transition-state theory on rev-vdW-DF2//r2SCAN+rVV10 run on pristine Mo(110), MoO2Cl2 adsorbed on a full inhibitor layer of butylphosphonic acid (bound by BuPO3H2 → PC4H10O3* + ½ H2; 5.9 per nm²), 1.54 nm² periodic slab, gas held at 10 Pa (remark: not checked against measurements; the adsorbed precursor is ionized, so this holds only at about one per cell; with estimated vibrations) finished: log10 of the equilibrium fractional coverage by the intact molecule, ignoring reactions (400 °C) = -8.5